Calculated properties

| Formula | System | Method | Remark | d$_{min}$(W–W) [Å] | Maximum bond distance r$_{max}$(W–W) [Å] | Substrate–adsorbate bond distance d(W–O) [Å] | Substrate–adsorbate bond distance d(W–S) [Å] |
|---|---|---|---|---|---|---|---|
| pristine tungsten (110) substrate | surface W atom (bonded to 10 W, and to O and S of the adsorbate; 0.1 Å above the adsorbate-free surface's top heavy atom) beside reacted SOCl2 (split into S (on W), O (on W) and 2 × Cl (on W)), coverage = 0.88/nm2 | r²SCAN+rVV10 | other products may be lower | 2.70 | 3.19 | 2.07 | 2.78 |